Computed values

compound & space group & case & method & total spin moment per cell [Bohr magnetons] & maximum local spin moment [Bohr magnetons] \\
\hline
Mg$_{3}$Cd$_{2}$HgS$_{6}$ & Cm & neutral magnesium vacancy (site 2 of 3), cell size N$_{atoms}$ = 36 & r²SCAN & 2 & 0.293 \\
Ti$_{3}$CrN$_{4}$ & R$\bar{3}$m & neutral titanium-on-chromium antisite, cell size N$_{atoms}$ = 32 & HSEsol & 5.679 & 2.350 \\